DFT results

| Formula | Symmetry | Method | Calculated energy band gap [eV] |
|---|---|---|---|
| AgH₆NaPt | P312 | M06-SX | 2.81 |